Calculated properties

GGA-PBEsol predicts that monoclinic ordered In0.25Al0.75Sb (Cm) has a mean atomic volume of 30.4 A^3/atom. TASK gives rhombohedral MgB2SiO6 (R-3) an electron effective mass of 1.29 m0. r²SCAN gives monoclinic Cs2Ag2ThS4 (C2/m) a density of 5.483 g cm⁻³, a mean nearest-neighbour distance of 2.819 Å, a unit-cell edge length a of 15.40 Å, a unit-cell parameter b of 4.249 Å, a cell length c of 8.238 Å and a conventional-cell β of 108.9 degrees. LDA predicts that orthorhombic La2PtCu (Amm2) has an average DOS within approximately ±0.2 eV of the Fermi level of 0.941 states/eV per atom and an avg. Fermi velocity vF of 3.524 10⁵ m/s. r²SCAN predicts that cubic MgLa2Al (Fm-3m) has an average DOS within approximately ±0.2 eV of the Fermi level of 0.762 states/eV per atom, an avg. Fermi velocity vF of 2.655 10⁵ m/s, a direction-averaged ωp of 2.298 eV and a direction-averaged ρλ of 29.07 10⁻¹⁶ Ω m². MS2 predicts that Sn7C (Pmm2) (-0.75% uniaxial strain along [001]) has an average DOS within approximately ±0.2 eV of the Fermi level of 0.180 states/eV per atom. r2SCAN+SOC predicts that Au3VS3Se (R3m) has a mean atomic volume of 25.1 A^3/atom. r²SCAN gives VAu3 (I4/mmm) (remark: not the ground state) an average DOS within approximately ±0.2 eV of the Fermi level of 0.741 states/eV per atom, an avg. Fermi velocity vF of 3.330 10⁵ m/s, a spin polarisation in the vicinity of the Fermi level of 44.75 %, a maximum local spin moment of 2.470 μ_B, a direction-averaged ωp of 4.663 eV and a ħω_p,ab of 4.819 eV. PET-OMAD-S (machine-learned potential) gives GaAlAsSb (P3m1) a mean atomic volume of 25.6 A^3/atom. r²SCAN gives tetragonal ordered Hg0.5Zn0.5Te (P-4m2) (+3% biaxial strain parallel to (001)) a mean atomic volume of 32.5 A^3/atom. r²SCAN predicts that trigonal HfMoSi2C4 (P3m1) ((0001) in-plane biaxial strain of +2%, no out-of-plane cell relaxation) has a total energy per atom referenced to zero strain of 13.90 meV per atom and an average in-plane stress (tensile positive) of 8.594 GPa. HSE gives cubic BaZrRhAl (F-43m) a mean atomic volume of 20.7 A^3/atom.